DFT results

a-Al<sub>2</sub>O<sub>3</sub>/a-Si<sub>3</sub>N<sub>4</sub> interface with a nearby nitrogen vacancy, z = 4.1 Å into a-Si<sub>3</sub>N<sub>4</sub> (z = 0 at interface 2), bonding neighbors: 2 Si; HISS (remark: one site in one model; a metastable level in HSE06; the glass itself may hold the carrier; its rebonding leaves an atom further out short of a bond; the same calculation in HSE06 missed its lab check); ε(+2/+1) − E<sub>VBM</sub>, a-Si<sub>3</sub>N<sub>4</sub> 0.43 eV
vacancy on an N site with O incorporated, near the interface of SiO<sub>2</sub> on Si<sub>3</sub>N<sub>4</sub>, 1.8 Å into the a-Si<sub>3</sub>N<sub>4</sub> from interface 1; DFT-HSE06 (remark: one site in one model; this method missed its lab check); ε(+1/-1) − E<sub>VBM</sub>, a-Si<sub>3</sub>N<sub>4</sub> 2.47 eV